Simulation summary

PBEsol run on CrB-type SrGe finished: volumetric mass density = 4.77 g/cm3, Fermi-level density of states = 0.35 per eV per atom